compound & space group & system & experiment & functional & remark & surface energy γ [J m⁻²] \\
\hline
HgZnSSe & P3m1 & (11-20) surface, 6.0 Å film & - & PW91 & doubtful: it includes the strain energy of another functional's geometry & 0.11 \\
HfWO4 & Cmmm & (010) facet, 7.0 Å thick & - & GGA-PBE & - & 0.75 \\
GeSiN2O & Cm & (010) facet, 8.9 Å thick & - & PET-OMat-S (machine-learned potential) & - & 1.80 \\
Cu2HfP2 & P-3m1 & (0001) facet, 6.1 Å thick & - & RPBE & doubtful: it includes the strain energy of another functional's geometry & 0.63 \\
Cu3Au-type PtNi3 & - & (111) facet, 4.2 Å thick & - & GGA-PBE & doubtful: it includes the strain energy of another functional's geometry & 1.71 \\
Fe2Co2PtNi & Amm2 & (010) surface, 7.3 Å film & - & GGA-PBEsol & - & 2.67 \\
wurtzite CdS & P63mc & (10-10) surface, 14.6 Å film & - & GGA-PBE & - & 0.33 \\
SrZn2Sb2 & P-3m1 & (11-20) facet, 9.0 Å thick & - & GGA-PBEsol & - & 0.50 \\
AgP2 & P2_1/c & (001) facet, 14.2 Å thick & - & LAK & doubtful: it includes the strain energy of another functional's geometry & 1.11 \\
TiTa2 & P-3m1 & (0001) surface, 14.1 Å film & - & EAM (force field) & - & 2.36 \\
YTaO4 & I-4m2 & (100) facet, 8.0 Å thick & - & revPBE & - & 0.53 \\
PbMgSe2 & R-3m & (11-20) surface, 8.1 Å film & - & r²SCAN & - & 0.37 \\
TiNiGeSi & Pmn21 & (100) surface, 7.7 Å film & - & DFT-LDA & doubtful: it includes the strain energy of another functional's geometry & 1.57 \\
CoCu & P-3m1 & (10-10) facet, 6.5 Å thick & - & MEAM (force field) & - & 1.59 \\
LiI & Fm-3m & (110) facet, 10.6 Å thick & - & r²SCAN & - & 0.23 \\
ZrHfO4 & Pmmn & (010) facet, 3.5 Å thick & - & r²SCAN & - & 1.08 \\
wurtzite MgO & P6_3mc & (11-20) facet, 6.6 Å thick & MgO (Fm-3m): mean surface energy = 1 J/m² (298 K) & GGA-PBE & - & 1.32 \\
Ni2GeSi & P2_1/m & (010) facet, 3.4 Å thick & - & r²SCAN & doubtful: it includes the strain energy of another functional's geometry & 1.43 \\
TaNb2C3 & Immm & (010) facet, 8.9 Å thick & - & r²SCAN & doubtful: it includes the strain energy of another functional's geometry & 1.55 \\
MgCdSe2 & P3m1 & (11-20) facet, 8.5 Å thick & - & PET-OMAD-S (machine-learned potential) & - & 0.37 \\
GaAlSb2 & P3m1 & (11-20) surface, 6.5 Å film & - & GGA-PBEsol & - & 0.56 \\
Ga5AsSb4 & Cm & (010) facet, 6.4 Å thick & - & r2SCAN+rVV10 & doubtful: it includes the strain energy of another functional's geometry & 0.72 \\
Ta2O5 & Cmmm & (010) facet, 6.6 Å thick & - & revPBE & doubtful: it includes the strain energy of another functional's geometry & 0.56 \\
BiSeI & Pnma & (010) facet, 8.4 Å thick & - & r²SCAN & doubtful: it includes the strain energy of another functional's geometry & 0.23 \\